DFT results

- NdAuSb (space group P63/mmc): r2SCAN, harmonic ⟨F⟩_Sb (r²SCAN) 110 N/m